First-principles data

DFT (PBEsol) run on (102)-oriented Pt5Si3 surface in Amm2 finished: surface energy = 1.51 J/m²
DFT (r2SCAN) run on (310)-oriented Rb2CdGe surface in Cmcm (remark: perhaps lowered by a distortion) finished: surface energy = 0.36 J/m²
DFT (r2SCAN) run on (01-18)-oriented Zr3Os4Al surface in R-3m finished: surface energy = 2.54 J/m²
DFT (r2SCAN) run on (110)-oriented OsBeGe surface in I4mm finished: surface energy = 1.99 J/m²
r²SCAN+U run on NaGaMo3O8 in P63mc, (10-13) surface (remark: may be polar) finished: surface energy = 1.26 J/m²
DFT (r2SCAN) run on (10-13)-oriented Li5Ag4Sb3 surface in P3m1 finished: surface energy = 0.51 J/m²
DFT (r2SCAN) run on (01-13)-oriented CsHg2AlSe4 surface in P3_121 finished: surface energy = 0.26 J/m²
DFT (r2SCAN) run on (110)-oriented SrAl3 surface in Cmcm finished: surface energy = 0.80 J/m²